Simulation summary

According to r²SCAN, Ba1 Hf4 O12 Pb1 Sr2 (space group I4/mmm, tetragonal) (remark: doubtful: it includes the strain energy of another functional's geometry) has a ΔE_mix vs. P4/mmm BaSrHf₂O₆ and P4/mmm PbSrHf₂O₆ of -0.126 meV per atom.